First-principles data

Formula & Space group & System & Method & Remark & Result \\
\hline
Y3Zr2N4 & P-3m1 & - & r²SCAN+rVV10 & - & area-normalized exfoliation energy 166.6 meV/Å²; exfoliation energy E$_{exf}$ 180 meV atom⁻¹; monolayer density of states at the Fermi level 0.42 per eV per atom; monolayer work function 4.01 eV; monolayer thickness excluding van der Waals radii 10.80 Å \\
Ho$_6$Ni$_2$Sn (011) surface & Immm & terminated by half a layer of Sn over Ho & r²SCAN & - & vacuum work function 3.3 eV \\
SbOF3 & P-1 & - & r²SCAN+rVV10 with HSE06 band edges & only lower bounds & p-type doping limit above the VBM 2.15 eV; E$_C$ − E$_F$ at the n-type dopability limit 1.19 eV \\
AgInTe$_{0.75}$S$_{1.25}$ & I$\bar{4}$2d & chemically disordered alloy & r²SCAN+rVV10 & - & mean first-shell distance R for Ag–Te pairs 2.79 Å; mean first-shell distance R for Ag–S pairs 2.55 Å; mean first-shell distance R for In–Te pairs 2.77 Å; mean first-shell distance R for In–S pairs 2.50 Å \\